Computed values

clean (110)-oriented GaAs surface, C atom (bonded to H and 2 O) of intact adsorbed HCOOH, adsorbed at a surface density of 0.74 × 10¹⁴ per cm² by PBEsol ΔSCF on r2SCAN+rVV10 geometries (remark: its lab check passed, but had no case like this; less sure, as electrons probably drifted into a level that the hole pulls down) => core-level C 1s binding energy (from the vacuum level of the adsorbate-free surface, calibrated to one measured line) 293.17 eV
gaseous WCp2, name: bis(cyclopentadienyl)tungsten by G0W0@ωB97X-D3(BJ)//ωB97X-D3(BJ) (remark: not checked against measurements) => binding energy of occupied level 13 (counted from the highest, with levels of like energy grouped) 13.9 eV, binding energy of occupied level 14 (counted from the highest, with levels of like energy grouped) 17.4 eV, binding energy of occupied level 15 (counted from the highest, with levels of like energy grouped) 17.8 eV, binding energy of occupied level 16 (counted from the highest, with levels of like energy grouped) 22.4 eV, binding energy of occupied level 17 (counted from the highest, with levels of like energy grouped) 26.5 eV, binding energy of occupied level 18 (counted from the highest, with levels of like energy grouped) 27.0 eV
hafnium mononitride (HfN) (Fm-3m, #225), unsupported (111) film with a thickness of 0.65 nm, made, thickness 5 atomic layers, two Hf-terminated surfaces, T = 300 K, I ∥ [1-21] by RPBE on rescaled r2SCAN geometries (remark: not checked against measurements; very sensitive to the Fermi level) => ballistic conductance per width 5.34 G₀/nm, ballistic conductance per cross-sectional area 0.630 ×10¹⁵ S/m², ratio to the bulk's ballistic conductance per area 0.555, ratio to the bulk's conductivity (at the same constant relaxation time) 0.200, share of the ballistic conductance in the majority spin channel 28 %
monoclinic zirconium oxide (P21/c, #14), Ta-vacancy pair (Ta_Zr–Vac_O), most favourable atomic arrangement for each defect charge by DD-r2SCAN (remark: not checked against measurements) => relaxation volume (charge 0) -4.6 Å³